First-principles data

When CuRh$_{2}$Zn$_{3}$ [Cmmm, #65] is calculated with r2SCAN, the formation energy per atom is -0.39 eV atom⁻¹.

When AlFe$_{3}$Ni$_{4}$ [I4/mmm, #139] is calculated with r2SCAN, the shear modulus of elasticity is 84 GPa and the elastic modulus is 218 GPa.

We ran r2SCAN on Ni$_{3}$ScSi$_{2}$ [C2/m, #12] and found that its bulk elastic modulus is 168 GPa.

When S$_{2}$Sc$_{5}$ [C2/c, #15] is calculated with r2SCAN, the calculated bandgap is 0.00 eV.